zirconium orthosilicate in I41/amd, H_i–La_Zr complex, charge -1, spin 1/2, about C1 symmetry, nucleus: O with 1 H at 0.99 Å, 1 Si at 1.68 Å, 1 Zr at 2.36 Å and 1 La at 2.57 Å, 2.36 Å from the atom with the most spin; HSE06 (remark: this charge is never the stable one); ¹⁷O HFC principal value A_ii (lowest in magnitude) 4.39 MHz; ¹⁷O A-tensor eigenvalue of intermediate magnitude 6.42 MHz; ¹⁷O A-tensor eigenvalue of largest magnitude 6.70 MHz; A_iso^core(¹⁷O) -0.19 MHz